- Al$_{3}$GaInSb$_{5}$ in #44: PBEsol E$_{f}$ -0.10 eV/atom
- Zr2TiS3Se3 in R3: MS-B86bl (remark: doubtful: it includes the strain energy of another functional's geometry) E$_{f}$ -1.34 eV/atom
- Pb$_{2}$ClF$_{5}$ in #107: r²SCAN E$_{f}$ -2.06 eV/atom
- Ga$_{4}$SeS$_{3}$ in #8: HSE06+D3(BJ) E$_{f}$ -0.79 eV/atom
- SnCuMgLi in #216: HSE06 E$_{f}$ -0.27 eV/atom
- hexagonal WO3 in P6/mmm: r²SCAN E$_{f}$ -2.27 eV/atom [experiment: WO3 (P21/c): formation enthalpy -200 kcal/mol]
- FeCu5Pt2 in I4/mmm: MACE-MPA-0 (machine-learned potential) (remark: not the ground state) E$_{f}$ -0.08 eV/atom
- hafnium dioxide in #12: PBEsol E$_{f}$ -3.45 eV/atom [experiment: HfO2 (phase not stated): formation enthalpy -1094 kJ/mol]